DFT results

PBEsol run on YFe4Ni8 [No. 12], neutral Ni-site vacancy (10-fold site), supercell of 26 atoms (remark: doubtful: it relaxed to a cell whose proportions differ from the given one's by over 8%) finished: density of states within about 0.4 eV of the Fermi energy = 1.065 states/eV per atom, electron spin polarization in an energy window around EF = -45.74 %, net spin magnetic moment per cell = 26.48 μ_B, highest spin magnetic moment among all atomic sites = 2.449 μ_B
r²SCAN+SOC run on IrIn3 [No. 136], Tl incorporated on the In sublattice (2-fold site), 1/24 substitution finished: density of states within about 0.4 eV of the Fermi energy = 0.303 states/eV per atom
mBEEF run on HfZrTiNi4As4 [No. 6], Ta incorporated on the Ti sublattice, 1/4 substitution finished: density of states within about 0.4 eV of the Fermi energy = 0.392 states/eV per atom
PBEsol run on Ge2Si13C [No. 8] finished: density of states within about 0.4 eV of the Fermi energy = 0.069 states/eV per atom
HSE06 run on Y2ScZn [No. 99], Zr incorporated on the Y sublattice (next to 1 Sc, 8 Y and 4 Zn), 1/16 substitution finished: density of states within about 0.4 eV of the Fermi energy = 0.897 states/eV per atom
r²SCAN+SOC run on Nb14WPt [Cmmm], Mo substituting for Nb (site 3 of 6), 1 in 28 finished: density of states within about 0.4 eV of the Fermi energy = 0.957 states/eV per atom
r²SCAN run on Pt5TlAs [No. 123], neutral As-site vacancy, supercell of 28 atoms finished: density of states within about 0.4 eV of the Fermi energy = 0.571 states/eV per atom
HSE06 run on La2Rh4InSn3 [No. 115], neutral antisite In on the Sn sublattice (5-fold site), supercell of 30 atoms finished: density of states within about 0.4 eV of the Fermi energy = 0.529 states/eV per atom
r²SCAN+rVV10 run on Mo2Ir3Rh3 [P-6m2], Fe substituting for Ir, 1 in 9 finished: density of states within about 0.4 eV of the Fermi energy = 0.685 states/eV per atom, electron spin polarization in an energy window around EF = 0.36 %, net spin magnetic moment per cell = 1.468 μ_B, highest spin magnetic moment among all atomic sites = 2.593 μ_B
r²SCAN+D4 run on Ba2SrIn [No. 99] finished: density of states within about 0.4 eV of the Fermi energy = 1.113 states/eV per atom
r²SCAN run on γ2-Mn5Al8 [No. 160] finished: density of states within about 0.4 eV of the Fermi energy = 0.479 states/eV per atom, electron spin polarization in an energy window around EF = -24.86 %, highest spin magnetic moment among all atomic sites = 3.378 μ_B
PBEsol run on TaNb4CN4 [No. 107], neutral N-site vacancy (site 3 of 4), supercell of 50 atoms (remark: doubtful: the average over energy may be far from the value at the Fermi level itself, and can even change the other way) finished: density of states within about 0.4 eV of the Fermi energy = 0.389 states/eV per atom